DFT results

GGA-PBEsol gives Mg2Y2Cu2AsP3 [Cm] a shear modulus (VRH average) of 48.75 GPa, a Young's modulus (Voigt–Reuss–Hill average) of 122.4 GPa, a highest zone-center phonon frequency of the computed cell of 368.9 cm⁻¹, a MgYCuP2–MgYCuAs2 mixing energy (P3m1 endmembers as reference) of 8.627 meV per atom, a Poisson's ratio νH in the Hill approximation of 0.255 and a speed of sound (longitudinal, polycrystalline) of 5.667 km/s.